Relaxed structures from a DFT study of these cases:
- a 2-atom Mn cluster on α-cristobalite SiO2(101) with 2.4 OSiMe3 and 2.4 OH per nm²
- a single Mn adatom on α-cristobalite SiO2(101) with 2.4 OSiMe3 and 2.4 OH per nm²
- a 3-atom Mn cluster on α-cristobalite SiO2(101) with 2.4 OSiMe3 and 2.4 OH per nm²
- a 4-atom Mn cluster on α-cristobalite SiO2(101) with 2.4 OSiMe3 and 2.4 OH per nm²
- a 5-atom Mn cluster on α-cristobalite SiO2(101) with 2.4 OSiMe3 and 2.4 OH per nm²
- a 6-atom Mn cluster on α-cristobalite SiO2(101) with 2.4 OSiMe3 and 2.4 OH per nm²

They can include metastable forms and reference structures, such as a clean host or a free molecule. Learned potentials proposed many of the starting structures, and made any amorphous part.

A slab (C12H48Mn4O64Si36, net moment 20 μB), relaxed in r2SCAN+rVV10 with the first 40 atoms held:
164
Lattice="12.8567 0 0 -2.0524 12.6918 0 0 0 30.6" pbc="T T F"
H 7.08 2.814 2
H 3.353 5.987 2
H -0.375 9.16 2
H 8.755 12.333 2
H 1.73 0.184 2.474
H 10.859 3.357 2.474
H 7.132 6.53 2.474
H 3.405 9.703 2.474
O 5.86 1.102 3.332
O 2.133 4.275 3.332
O 11.262 7.448 3.332
O 7.535 10.621 3.332
Si 6.589 2.542 3.355
Si 2.862 5.715 3.355
Si -0.866 8.888 3.355
Si 8.264 12.061 3.355
Si 2.254 0.294 3.843
O 9.266 0.518 3.774
Si 11.383 3.467 3.843
O 5.539 3.691 3.774
Si 7.656 6.64 3.843
O 1.812 6.864 3.774
Si 3.929 9.813 3.843
O 10.942 10.037 3.774
O 0 2.816 3.898
O 9.129 5.989 3.898
O 5.402 9.162 3.898
O 1.675 12.335 3.898
Si 5.232 0.017 4.345
O 2.383 1.84 4.29
Si 1.505 3.19 4.345
O 11.512 5.013 4.29
Si 10.634 6.363 4.345
O 7.785 8.186 4.29
Si 6.907 9.536 4.345
O 4.058 11.358 4.29
O 7.806 2.577 4.414
O 4.078 5.75 4.414
O 0.351 8.923 4.414
O 9.48 12.096 4.414
Si 9.104 1.722 4.835
Si 5.377 4.892 4.848
Si 1.649 8.069 4.84
O 10.41 2.671 4.866
O 6.681 5.845 4.866
O 2.957 9.016 4.865
Si 10.778 11.235 4.854
O -0.774 12.191 4.865
O 5.282 0.636 5.835
O 1.521 3.803 5.849
O 10.674 7 5.829
O 6.937 10.153 5.845
O 8.881 1.119 6.308
O 5.183 4.295 6.335
O 1.435 7.486 6.326
O 10.588 10.641 6.345
O 9.608 5.077 7.229
O 2.123 11.418 7.247
Si 4.843 0.196 7.323
O 0.49 1.896 7.308
Si 10.25 6.56 7.322
O 5.88 8.235 7.268
Si 6.514 9.719 7.342
Si 1.123 3.381 7.359
O 11.101 0.576 7.641
Si 9.605 1.164 7.746
O 7.379 3.767 7.73
O 3.639 6.941 7.674
Si 5.87 4.329 7.798
Si 2.143 7.53 7.774
O -0.104 10.103 7.781
Si -1.614 10.673 7.826
O 3.741 1.233 7.882
O 9.143 7.579 7.903
O 5.405 10.734 7.937
O 0.026 4.392 7.983
O 6.118 0.244 8.31
Si 12.551 0.885 8.291
O 9.698 2.676 8.316
O 2.42 3.443 8.32
Si 8.878 4.066 8.262
O 11.539 6.609 8.287
Si 5.109 7.231 8.277
O 7.781 9.771 8.336
Si 1.392 10.427 8.304
O 5.924 5.84 8.38
O 2.216 9.036 8.368
O -1.545 12.187 8.399
O 8.733 0.252 8.738
Si 3.644 2.527 8.845
O 5.005 3.398 8.788
O 1.284 6.604 8.765
O 10.354 9.757 8.811
Si 5.323 12.073 8.845
Si -0.081 5.746 8.867
Si 9.006 8.866 8.879
O 12.438 1.48 9.795
O 8.914 4.652 9.771
O 5.054 7.826 9.785
O 1.424 11.058 9.799
H 12.053 2.354 9.913
H 4.665 8.696 9.921
H 1.054 11.936 9.929
H 8.424 5.457 9.965
O 3.392 2.009 10.345
O -0.305 5.407 10.422
O 8.732 8.365 10.372
O 5.147 11.7 10.399
H 0.051 8.499 10.503
H 7.657 2.18 10.681
H 11.201 8.21 10.845
H 5.97 1.721 10.942
H 9.907 0.372 11.273
H 3.916 4.946 11.256
C -0.651 8.131 11.257
H 6.393 9.878 11.34
C 6.971 1.686 11.375
H 0.926 3.625 11.414
H 6.851 6.052 11.362
H 2.256 6.759 11.574
Si 5.468 12.636 11.744
H 5.252 3.947 11.833
Si -0.184 6.403 11.762
Si 3.165 2.645 11.866
Si 8.088 8.133 11.881
H 0.818 1.969 12.009
C 4.199 4.189 11.992
H 8.451 5.637 12.031
C 1.35 2.916 12.126
C 7.621 6.343 12.084
H -0.584 8.812 12.109
C 6.55 9.148 12.133
C 7.291 12.662 12.119
H 5.668 8.507 12.175
H 6.964 2.283 12.295
C 1.57 6.477 12.377
H 7.697 11.68 12.36
H 10.526 5.593 12.695
H 1.914 5.539 12.807
H 3.333 0.389 12.875
H 3.436 11.788 12.86
H 9.527 0.626 12.977
H 4.105 4.648 12.982
C 11.56 5.637 13.039
H 9.661 9.689 12.98
C 3.729 1.381 13.11
H 1.16 3.289 13.135
H 7.173 6.223 13.078
H 10.24 8.03 13.142
C 9.348 8.654 13.145
H 6.623 9.687 13.078
C 4.487 11.883 13.136
H 4.815 1.312 13.169
H 11.882 4.612 13.238
H 1.642 7.245 13.153
H 4.858 10.892 13.397
H 11.58 6.183 13.985
H 4.561 12.524 14.023
H 3.351 1.66 14.099
H 8.902 8.595 14.142
Mn 7.836 3.368 14.861
Mn 5.599 4.799 15.536
Mn 5.661 2.058 16.054
Mn 2.69 11.972 16.195

A slab (C12H48Mn4O64Si36, net moment 20 μB), relaxed in r2SCAN+rVV10 with the first 40 atoms held:
164
Lattice="12.8567 0 0 -2.0524 12.6918 0 0 0 30.6" pbc="T T F"
H 7.08 2.814 2
H 3.353 5.987 2
H -0.375 9.16 2
H 8.755 12.333 2
H 1.73 0.184 2.474
H 10.859 3.357 2.474
H 7.132 6.53 2.474
H 3.405 9.703 2.474
O 5.86 1.102 3.332
O 2.133 4.275 3.332
O 11.262 7.448 3.332
O 7.535 10.621 3.332
Si 6.589 2.542 3.355
Si 2.862 5.715 3.355
Si -0.866 8.888 3.355
Si 8.264 12.061 3.355
Si 2.254 0.294 3.843
O 9.266 0.518 3.774
Si 11.383 3.467 3.843
O 5.539 3.691 3.774
Si 7.656 6.64 3.843
O 1.812 6.864 3.774
Si 3.929 9.813 3.843
O 10.942 10.037 3.774
O 0 2.816 3.898
O 9.129 5.989 3.898
O 5.402 9.162 3.898
O 1.675 12.335 3.898
Si 5.232 0.017 4.345
O 2.383 1.84 4.29
Si 1.505 3.19 4.345
O 11.512 5.013 4.29
Si 10.634 6.363 4.345
O 7.785 8.186 4.29
Si 6.907 9.536 4.345
O 4.058 11.358 4.29
O 7.806 2.577 4.414
O 4.078 5.75 4.414
O 0.351 8.923 4.414
O 9.48 12.096 4.414
Si 9.105 1.724 4.832
Si 5.376 4.893 4.843
Si 1.647 8.066 4.848
O 10.413 2.671 4.866
O 6.682 5.845 4.868
O 2.956 9.017 4.869
Si 10.776 11.233 4.859
O -0.771 12.185 4.868
O 5.253 0.624 5.846
O 1.574 3.803 5.839
O 10.7 7.001 5.835
O 6.908 10.159 5.845
O 8.887 1.123 6.306
O 5.169 4.289 6.324
O 1.426 7.502 6.346
O 10.575 10.638 6.35
O 9.677 5.012 7.147
O 5.895 8.195 7.242
Si 4.903 0.153 7.349
O 0.644 1.8 7.267
Si 1.216 3.31 7.334
Si 10.299 6.497 7.319
Si 6.529 9.681 7.344
O 2.209 11.352 7.295
O 11.169 0.633 7.569
O 7.412 3.786 7.649
Si 9.654 1.153 7.722
O 3.629 6.948 7.682
Si 5.894 4.309 7.766
Si 2.117 7.488 7.806
O -0.103 10.109 7.753
Si -1.632 10.641 7.836
O 0.072 4.275 7.936
O 3.79 1.118 8.014
O 9.184 7.477 7.956
O 5.437 10.656 8.037
Si 8.905 4.056 8.203
O 6.222 0.219 8.269
Si 12.61 0.88 8.265
O 9.69 2.651 8.338
O 2.517 3.4 8.284
O 11.577 6.487 8.302
Si 5.112 7.213 8.266
O 7.838 9.713 8.278
Si 1.385 10.391 8.301
O 5.909 5.811 8.381
O -1.578 12.138 8.45
O 2.146 8.979 8.469
O 8.849 0.161 8.692
O 5.1 3.318 8.751
O 1.292 6.503 8.771
O 10.386 9.67 8.814
Si 3.718 2.491 8.88
Si -0.048 5.599 8.862
Si 9.02 8.797 8.888
Si 5.404 12.053 8.867
O 12.493 1.543 9.738
O 8.936 4.722 9.68
H 12.18 2.451 9.815
O 5.088 7.822 9.767
O 1.345 11.111 9.795
H 1.12 12.056 9.783
H 8.38 5.489 9.855
H 4.674 8.676 9.921
O 3.475 2.1 10.416
H 8.149 2.209 10.446
O -0.244 5.104 10.377
O 8.662 8.344 10.38
O 5.223 11.817 10.445
H 2.615 5.178 10.646
H -0.28 8.012 10.686
H 4.366 4.941 10.759
H 10.842 7.698 10.763
H 6.453 2.019 10.909
H 6.605 6.052 10.924
H 10.226 0.303 11.046
C 7.482 1.873 11.242
H 6.276 9.844 11.216
C 3.418 4.815 11.29
C -1.085 7.618 11.319
Si 7.84 0.102 11.696
H 0.75 2.963 11.801
Si 3.226 3.028 11.791
Si -0.647 5.882 11.806
C 7.215 6.271 11.803
Si 7.871 8.018 11.809
H 10.047 4.69 11.851
H 7.988 5.51 11.915
C 7.631 12.598 11.906
H 7.656 2.53 12.098
C 6.471 9.213 12.082
Mn 1.182 10.606 12.054
H 7.943 11.563 12.051
H 3.462 5.461 12.169
H -1.142 8.282 12.184
H 5.548 8.681 12.322
H 1.462 1.452 12.374
C 1.546 2.543 12.418
C 10.87 4.832 12.553
H 1.551 6.682 12.628
H 6.549 6.173 12.666
H 10.01 0.471 12.785
H 5.48 3.152 12.8
H 11.286 3.844 12.776
H 6.702 9.87 12.922
C 4.544 2.649 13.047
C 0.781 5.997 12.988
H 3.777 12.297 13.016
H 4.747 1.579 13.126
H 1.243 5.04 13.22
H 9.834 7.444 13.249
C 9.06 8.209 13.224
H 9.554 9.186 13.206
C 4.854 12.285 13.216
H 1.382 2.843 13.455
H 10.48 5.238 13.487
Mn -1.089 11.176 13.475
H 5.099 11.274 13.543
H 0.392 6.412 13.925
H 7.103 0.278 14.045
H 4.227 2.998 14.034
H 8.498 8.147 14.161
Mn 1.308 12.091 14.378
Mn 0.75 9.439 14.509

A slab (C12H48Mn4O64Si36, net moment 20 μB), relaxed in r2SCAN+rVV10 with the first 40 atoms held:
164
Lattice="12.8567 0 0 -2.0524 12.6918 0 0 0 30.6" pbc="T T F"
H 7.08 2.814 2
H 3.353 5.987 2
H -0.375 9.16 2
H 8.755 12.333 2
H 1.73 0.184 2.474
H 10.859 3.357 2.474
H 7.132 6.53 2.474
H 3.405 9.703 2.474
O 5.86 1.102 3.332
O 2.133 4.275 3.332
O 11.262 7.448 3.332
O 7.535 10.621 3.332
Si 6.589 2.542 3.355
Si 2.862 5.715 3.355
Si -0.866 8.888 3.355
Si 8.264 12.061 3.355
Si 2.254 0.294 3.843
O 9.266 0.518 3.774
Si 11.383 3.467 3.843
O 5.539 3.691 3.774
Si 7.656 6.64 3.843
O 1.812 6.864 3.774
Si 3.929 9.813 3.843
O 10.942 10.037 3.774
O 0 2.816 3.898
O 9.129 5.989 3.898
O 5.402 9.162 3.898
O 1.675 12.335 3.898
Si 5.232 0.017 4.345
O 2.383 1.84 4.29
Si 1.505 3.19 4.345
O 11.512 5.013 4.29
Si 10.634 6.363 4.345
O 7.785 8.186 4.29
Si 6.907 9.536 4.345
O 4.058 11.358 4.29
O 7.806 2.577 4.414
O 4.078 5.75 4.414
O 0.351 8.923 4.414
O 9.48 12.096 4.414
Si 9.105 1.725 4.831
Si 5.375 4.892 4.844
Si 1.647 8.066 4.848
O 10.412 2.672 4.865
O 6.681 5.845 4.867
O 2.956 9.017 4.868
Si 10.776 11.233 4.858
O -0.771 12.184 4.867
O 5.255 0.616 5.849
O 1.58 3.805 5.837
O 10.695 7.004 5.834
O 6.896 10.162 5.843
O 8.892 1.125 6.305
O 5.171 4.288 6.325
O 1.431 7.5 6.345
O 10.574 10.64 6.35
O 9.665 5.02 7.141
O 0.656 1.792 7.249
Si 1.223 3.303 7.329
Si 10.299 6.498 7.318
O 5.903 8.201 7.261
Si 6.533 9.689 7.348
O 2.225 11.346 7.313
Si 4.913 0.149 7.356
O 11.179 0.642 7.563
O 7.412 3.78 7.648
Si 9.663 1.16 7.718
O 3.638 6.952 7.681
O -0.097 10.112 7.734
Si 5.896 4.307 7.767
Si 2.122 7.48 7.806
Si -1.625 10.645 7.831
O 0.072 4.26 7.931
O 3.798 1.118 8.011
O 9.196 7.481 7.969
O 5.449 10.663 8.055
Si 8.904 4.06 8.201
O 6.234 0.225 8.27
Si 12.622 0.884 8.256
O 9.698 2.66 8.328
O 2.52 3.394 8.283
O 11.587 6.474 8.288
Si 5.117 7.211 8.276
O 7.86 9.729 8.253
Si 1.385 10.383 8.303
O 5.917 5.81 8.377
O -1.571 12.141 8.445
O 2.137 8.968 8.474
O 8.862 0.168 8.689
O 5.099 3.32 8.753
O 1.301 6.483 8.762
O 10.399 9.674 8.814
Si 3.721 2.487 8.882
Si -0.043 5.584 8.854
Si 9.026 8.812 8.886
Si 5.417 12.065 8.878
O 12.515 1.556 9.726
O 8.934 4.729 9.676
H 12.202 2.464 9.801
H 8.375 5.494 9.848
O 5.088 7.802 9.783
O 1.319 11.094 9.801
H 1.112 12.042 9.789
H 4.664 8.648 9.953
O 3.476 2.088 10.415
H 8.246 2.233 10.439
O -0.242 5.09 10.369
O 8.644 8.38 10.377
O 5.243 11.849 10.46
H -0.326 7.999 10.6
H 2.663 5.16 10.661
H 10.807 7.637 10.715
H 4.41 4.913 10.803
H 6.543 2.057 10.881
H 10.284 0.241 10.99
H 6.644 6.067 11.021
C 7.567 1.906 11.228
H 6.239 9.864 11.227
C 3.452 4.79 11.318
C -1.109 7.604 11.258
Si 7.902 0.132 11.694
H 0.769 2.939 11.815
Si 3.244 3.002 11.803
H 10.09 4.642 11.848
Si -0.637 5.888 11.79
Si 7.881 8.075 11.823
H 8.096 5.576 11.938
C 7.29 6.308 11.868
C 7.69 12.583 11.871
Mn 1.101 10.554 12.041
H 7.968 11.543 12.046
H 7.734 2.566 12.083
H -1.177 8.293 12.103
C 6.435 9.218 12.082
H 3.482 5.433 12.199
H 5.525 8.649 12.287
H 1.465 1.437 12.421
C 1.564 2.527 12.439
H 1.575 6.692 12.549
C 10.885 4.854 12.565
H 10.103 0.473 12.725
H 5.516 3.048 12.785
H 6.675 6.188 12.766
H 11.315 3.897 12.878
H 6.621 9.861 12.943
C 4.562 2.588 13.046
C 0.801 6.037 12.952
H 4.721 1.51 13.135
H 9.555 9.352 13.125
H 3.87 12.334 13.073
H 1.248 5.083 13.225
C 9.086 8.367 13.211
C 4.95 12.362 13.247
H 9.877 7.62 13.261
H 1.404 2.855 13.468
H 10.45 5.319 13.452
H 5.228 11.374 13.616
H 0.432 6.511 13.868
H 7.201 0.396 14.04
H 4.269 2.959 14.032
H 8.546 8.345 14.161
Mn 2.302 9.529 14.273
Mn -0.404 9.893 14.262
Mn 1.236 12.047 14.344

A slab (C12H48Mn4O64Si36, net moment 20 μB), relaxed in r2SCAN+rVV10 with the first 40 atoms held:
164
Lattice="12.8567 0 0 -2.0524 12.6918 0 0 0 30.6" pbc="T T F"
H 7.08 2.814 2
H 3.353 5.987 2
H -0.375 9.16 2
H 8.755 12.333 2
H 1.73 0.184 2.474
H 10.859 3.357 2.474
H 7.132 6.53 2.474
H 3.405 9.703 2.474
O 5.86 1.102 3.332
O 2.133 4.275 3.332
O 11.262 7.448 3.332
O 7.535 10.621 3.332
Si 6.589 2.542 3.355
Si 2.862 5.715 3.355
Si -0.866 8.888 3.355
Si 8.264 12.061 3.355
Si 2.254 0.294 3.843
O 9.266 0.518 3.774
Si 11.383 3.467 3.843
O 5.539 3.691 3.774
Si 7.656 6.64 3.843
O 1.812 6.864 3.774
Si 3.929 9.813 3.843
O 10.942 10.037 3.774
O 0 2.816 3.898
O 9.129 5.989 3.898
O 5.402 9.162 3.898
O 1.675 12.335 3.898
Si 5.232 0.017 4.345
O 2.383 1.84 4.29
Si 1.505 3.19 4.345
O 11.512 5.013 4.29
Si 10.634 6.363 4.345
O 7.785 8.186 4.29
Si 6.907 9.536 4.345
O 4.058 11.358 4.29
O 7.806 2.577 4.414
O 4.078 5.75 4.414
O 0.351 8.923 4.414
O 9.48 12.096 4.414
Si 9.105 1.724 4.833
Si 5.375 4.892 4.844
Si 1.647 8.066 4.848
O 10.412 2.671 4.865
O 6.682 5.844 4.867
O 2.956 9.016 4.868
Si 10.776 11.234 4.857
O -0.771 12.184 4.867
O 5.252 0.621 5.846
O 1.58 3.806 5.837
O 10.701 7.003 5.833
O 6.901 10.153 5.847
O 8.892 1.127 6.308
O 5.166 4.291 6.325
O 1.426 7.502 6.345
O 10.574 10.644 6.35
O 9.652 5.024 7.137
O 0.644 1.799 7.247
Si 1.215 3.309 7.328
Si 10.29 6.501 7.315
O 5.887 8.206 7.272
O 2.218 11.353 7.31
Si 4.903 0.157 7.351
Si 6.524 9.691 7.352
O 11.171 0.645 7.577
Si 9.656 1.165 7.726
O 7.402 3.781 7.653
O 3.625 6.949 7.687
O -0.101 10.118 7.741
Si 5.887 4.312 7.77
Si 2.111 7.483 7.807
Si -1.629 10.652 7.832
O 0.063 4.27 7.923
O 9.184 7.492 7.946
O 3.785 1.127 8
O 5.439 10.678 8.037
Si 8.894 4.066 8.201
O 6.223 0.239 8.266
Si 12.616 0.891 8.262
O 9.69 2.667 8.332
O 2.506 3.398 8.29
O 11.568 6.476 8.299
Si 5.103 7.213 8.284
O 7.84 9.728 8.276
Si 1.382 10.39 8.303
O 5.909 5.815 8.379
O -1.577 12.147 8.449
O 2.135 8.973 8.473
O 8.848 0.178 8.698
O 5.086 3.327 8.756
O 1.283 6.494 8.766
O 10.39 9.68 8.811
Si 3.709 2.49 8.881
Si -0.056 5.588 8.856
Si 9.023 8.81 8.882
Si 5.401 12.072 8.872
O 12.519 1.573 9.728
O 8.923 4.742 9.674
H 12.231 2.49 9.795
H 8.373 5.514 9.838
O 5.066 7.799 9.794
O 1.325 11.1 9.802
H 1.114 12.048 9.792
H 4.568 8.601 9.978
O 3.468 2.077 10.411
H 8.24 2.236 10.444
O -0.25 5.082 10.368
O 8.672 8.354 10.373
O 5.216 11.851 10.45
H -0.278 7.99 10.643
H 2.625 5.14 10.691
H 10.843 7.675 10.732
H 4.377 4.908 10.807
H 6.555 2.05 10.944
H 6.603 6.099 10.986
H 10.332 0.628 11.229
H 6.201 9.775 11.151
C 7.591 1.893 11.25
C 3.428 4.772 11.334
C -1.08 7.603 11.283
H 8.022 11.582 11.268
Si 7.938 0.11 11.67
C 7.736 12.523 11.742
H 0.769 2.872 11.845
Si 3.244 2.979 11.809
H 10.043 4.681 11.833
Si -0.649 5.87 11.793
C 7.239 6.322 11.846
Si 7.895 8.066 11.816
H 8.019 5.564 11.932
Mn 1.186 10.555 12.046
H 7.789 2.537 12.112
H -1.137 8.276 12.142
C 6.515 9.284 12.069
H 3.465 5.407 12.221
H 1.5 1.387 12.454
C 1.579 2.479 12.464
C 10.855 4.842 12.544
H 5.639 8.792 12.501
H 1.567 6.629 12.587
H 6.602 6.223 12.731
H 5.518 3.074 12.788
H 11.264 3.861 12.806
H 6.836 10.059 12.765
H 8.094 12.492 12.775
C 4.581 2.571 13.034
C 0.776 5.985 12.975
H 4.78 1.497 13.083
H 9.603 9.272 13.133
H 3.951 12.353 13.117
H 1.204 5.022 13.249
C 9.101 8.303 13.213
H 9.866 7.529 13.268
C 5.037 12.336 13.252
H 1.423 2.811 13.492
H 10.448 5.278 13.459
H 5.288 11.333 13.595
H 0.402 6.46 13.888
H 7.343 0.35 14.047
H 4.279 2.895 14.034
H 8.552 8.298 14.158
Mn -0.373 9.947 14.24
Mn 2.306 9.419 14.265
Mn 1.396 11.995 14.378

A slab (C12H48Mn4O64Si36, net moment 20 μB), relaxed in r2SCAN+rVV10 with the first 40 atoms held:
164
Lattice="12.8567 0 0 -2.0524 12.6918 0 0 0 30.6" pbc="T T F"
H 7.08 2.814 2
H 3.353 5.987 2
H -0.375 9.16 2
H 8.755 12.333 2
H 1.73 0.184 2.474
H 10.859 3.357 2.474
H 7.132 6.53 2.474
H 3.405 9.703 2.474
O 5.86 1.102 3.332
O 2.133 4.275 3.332
O 11.262 7.448 3.332
O 7.535 10.621 3.332
Si 6.589 2.542 3.355
Si 2.862 5.715 3.355
Si -0.866 8.888 3.355
Si 8.264 12.061 3.355
Si 2.254 0.294 3.843
O 9.266 0.518 3.774
Si 11.383 3.467 3.843
O 5.539 3.691 3.774
Si 7.656 6.64 3.843
O 1.812 6.864 3.774
Si 3.929 9.813 3.843
O 10.942 10.037 3.774
O 0 2.816 3.898
O 9.129 5.989 3.898
O 5.402 9.162 3.898
O 1.675 12.335 3.898
Si 5.232 0.017 4.345
O 2.383 1.84 4.29
Si 1.505 3.19 4.345
O 11.512 5.013 4.29
Si 10.634 6.363 4.345
O 7.785 8.186 4.29
Si 6.907 9.536 4.345
O 4.058 11.358 4.29
O 7.806 2.577 4.414
O 4.078 5.75 4.414
O 0.351 8.923 4.414
O 9.48 12.096 4.414
Si 9.104 1.722 4.835
Si 5.377 4.892 4.848
Si 1.649 8.069 4.839
O 10.41 2.671 4.866
O 6.681 5.845 4.866
O 2.957 9.016 4.865
Si 10.778 11.235 4.855
O -0.774 12.191 4.865
O 5.282 0.635 5.836
O 1.515 3.804 5.849
O 10.674 7 5.828
O 6.944 10.152 5.844
O 8.881 1.122 6.311
O 5.182 4.296 6.335
O 1.431 7.489 6.325
O 10.589 10.642 6.346
O 9.61 5.078 7.235
O 2.122 11.417 7.246
Si 4.842 0.196 7.324
O 0.488 1.898 7.312
Si 10.252 6.561 7.322
O 5.885 8.232 7.264
Si 6.517 9.717 7.34
Si 1.121 3.383 7.361
O 11.098 0.579 7.648
Si 9.602 1.166 7.75
O 7.378 3.771 7.73
O 3.639 6.946 7.662
Si 5.867 4.331 7.799
Si 2.142 7.532 7.77
O -0.105 10.104 7.787
Si -1.615 10.675 7.828
O 3.74 1.233 7.882
O 9.144 7.58 7.899
O 5.405 10.735 7.923
O 0.024 4.39 7.993
O 6.116 0.242 8.312
Si 12.55 0.887 8.296
O 9.691 2.676 8.325
O 2.422 3.447 8.316
Si 8.874 4.069 8.267
O 11.541 6.613 8.285
Si 5.107 7.233 8.273
O 7.778 9.769 8.341
Si 1.393 10.428 8.306
O 5.918 5.841 8.383
O 2.215 9.037 8.37
O -1.547 12.189 8.401
O 8.73 0.251 8.742
Si 3.642 2.528 8.845
O 5.005 3.396 8.789
O 1.288 6.6 8.759
O 10.351 9.759 8.812
Si 5.323 12.068 8.839
Si -0.081 5.75 8.87
Si 9.005 8.865 8.879
O 12.438 1.48 9.802
O 8.904 4.655 9.776
O 5.043 7.834 9.778
O 1.43 11.062 9.801
H 12.054 2.353 9.921
H 4.644 8.699 9.91
H 1.058 11.94 9.93
H 8.446 5.48 9.961
O 3.387 2.011 10.344
O -0.305 5.432 10.429
O 8.733 8.35 10.369
H 0.089 8.535 10.434
O 5.146 11.674 10.387
H 7.649 2.128 10.707
H 11.249 8.256 10.829
H 5.957 1.699 10.975
C -0.591 8.18 11.212
H 9.882 0.265 11.334
H 3.95 4.928 11.289
C 6.958 1.648 11.407
H 0.947 3.65 11.403
H 6.402 9.863 11.397
H 6.965 6.027 11.511
H 2.327 6.77 11.453
Si -0.114 6.461 11.739
H 5.278 3.902 11.829
Si 5.429 12.588 11.754
Si 3.169 2.638 11.871
Si 8.145 8.156 11.905
H 0.81 2.008 12.033
C 4.233 4.16 12.013
C 1.359 2.947 12.127
H 8.61 5.677 12.085
H 5.702 8.42 12.127
H -0.495 8.873 12.053
C 7.763 6.356 12.185
C 6.558 9.096 12.155
C 7.241 12.601 12.183
H 6.968 2.246 12.323
C 1.661 6.527 12.284
H 7.626 11.625 12.477
H 2.004 5.599 12.739
H 3.286 0.357 12.813
H 10.624 5.741 12.808
H 3.36 11.698 12.762
H 9.709 9.818 12.858
H 9.468 0.6 13.013
H 4.167 4.608 13.008
H 1.767 7.323 13.031
C 3.697 1.333 13.088
H 1.179 3.345 13.129
C 11.678 5.758 13.09
H 10.32 8.188 13.131
C 9.416 8.794 13.106
H 6.576 9.582 13.132
C 4.4 11.784 13.083
H 4.78 1.237 13.159
H 7.372 6.24 13.201
H 11.979 4.73 13.303
H 4.773 10.78 13.292
H 11.774 6.335 14.013
H 4.432 12.361 14.014
H 3.312 1.57 14.084
H 8.991 8.805 14.114
Mn 0.929 10.329 14.549
Mn 3.292 9.172 15.33
Mn 2.698 11.757 16.172
Mn 5.883 1.79 16.325
